At the transition-state theory on r²SCAN+rVV10 level, the reaction SiMe(NMe2)3 → SiMe(NMe2)2* + NMe2* (SiMe(NMe2)3 = tris(dimethylamino)(methyl)silane) on bare Cu(111) (0.88 nm² cell, gas at 10 Pa) (remark: this method missed its lab check on sticking probabilities; crowded by its periodic images; the product can fall back, so it assumes a further step that takes 1 s; with estimated vibrations) shows a log10 of the net rate per site in s⁻¹ at 150 °C, for this reaction in the absence of competing ones of -7.3, a log10 of the net rate per site in s⁻¹ at 250 °C, for this reaction in the absence of competing ones of -7.6, a log10 of the net rate per site in s⁻¹ at 350 °C, for this reaction in the absence of competing ones of -8.7 and a log10 of the net rate per site in s⁻¹ at 450 °C, for this reaction in the absence of competing ones of -9.5.